[r2SCAN] La2Mg4CoCu intermetallic [Amm2, no. 38], (001) face, a half-occupied layer of La termination above La and 2 Mg: workfunction = 2.70 eV
[HSE06] C10H12CdN4O4 [P-1], (01-1) surface, ending in H over N, H, H, CNH (out of CONH), C, H, 2 C (out of C3O), 2 H, C3O, CON (out of CONH), H and N, from the bulk band edges: ionization energy = 5.82 eV
[r²SCAN+rVV10] Ge0.733In0.267Te [Fm-3m, no. 225], configurationally random alloy (remark: The cell didn't keep the structure that is given, since the atoms of one kind of site moved 0.13 Å together, so its values are those of a distorted form): ⟨Ge–Te⟩ bond length = 3.02 angstrom, ⟨In–Te⟩ bond length = 3.09 angstrom
[r²SCAN with HSE06 band edges] indium fluoride [R-3c, no. 167], Zn_In center (remark: further charges may be stable): number of unpaired spins in charge state 0 = 1, number of unpaired spins in charge state -1 = 0.00
[r²SCAN with HSE06 band edges] RbHfF5 (rubidium hafnium fluoride) [Cmce, no. 64], Al_Hf center: trap level E_t − E_v (0/-) = 3.02 eV, trap depth E_c − E_t (0/-) = 6.09 eV
[r²SCAN+rVV10 with HSE06 band edges] Ba2AsSe3Br [Pnma, no. 62], V_Se center, crystallographic site 8d, x/a = 0.21, y/b = 0.0, z/c = 0.42 (remark: further charges may be stable): number of unpaired spins in charge state +2 = 0.00, number of unpaired spins in charge state +1 = 1, number of unpaired spins in charge state 0 = 0.00
[r2SCAN] LiSr3RuO6 [R-3c], (11-20) surface, ending in 2 Sr over 2 O: mean of the two principal surface stresses (tension positive) = 1.0 N/m
[r2SCAN] Cu3As0.25Fe0.75S4 [I-42m], random alloy: E_f = -0.38 eV/atom